Simulation summary

Ga3Al5P5As3 (Cm), Si substituting for Ga (site 3 of 3), 1 in 6
functional: GGA-PBEsol
substitution energy E$_{sub}$: 1.20 eV

In$_{6}$NPAs$_{4}$ (C2), V$_{\mathrm{As}}$[0] center (site 2 of 4), relative to the pure elements, supercell of 36 atoms
functional: PET-OMAD-S (machine-learned potential)
E$_{f}$: 2.11 eV